Calculations on the band of the Zr-Cl stretch of Cl bonded to Zr (mixed with the skeletal bend at Hf bonded to five O; one mode per cell) at the reacting site after the step Hf-O-H* + ZrCl4 → Hf-O-ZrCl3* + HCl (earlier: HfCl4 binds at O-H and loses Cl as HCl, then H2O replaces the grafted group's Cl with OH, releasing HCl (three times)) on α-cristobalite SiO2(101) surface with 4.9 single silanol groups per nm² (1.6 nm² supercell) with rev-vdW-DF2 (remark: such values missed their lab check in r2SCAN+rVV10; the product may have lower forms; less sure, as it couples to atoms that were held) yield a harmonic wavenumber of 300 cm-1.
Calculations on a hydrogen interstitial next to a titanium atom occupying a silicon lattice site in beta-Si3N4 in P63/m, no. 176 (charge +1, C1 symmetry, local vibrational mode: the 2nd highest of 4, a bend or wag of H across its bond to N) with HSE06 at r²SCAN's lattice yield a harmonic wavenumber of 1383 cm-1.
With GGA-PBEsol, we obtain for the band of the N-C stretch of CH3 bonded to N (mixed with the C-C stretch of CH3 bonded to C; 2 modes per cell) at the reacting site after the step Si-H* + Hf(NEtMe)4 → Si-Hf(NEtMe)3* + HNEtMe on (2×1)-reconstructed Si(100) surface with each dimer atom capped by a single H (1.2 nm² supercell) (remark: the product may have lower forms) a harmonic wavenumber (intensity-weighted mean) of 974 cm-1.
Calculations on a hydrogen interstitial next to an oxygen vacancy defect in α-Al2O3 (charge -1, C1 symmetry, local vibrational mode: the highest of 3, mainly a stretch of Al-H) with HSE06 at r²SCAN's lattice (remark: rough, as the stretch pulls hard on its neighbours) yield a harmonic wavenumber of 2236 cm-1.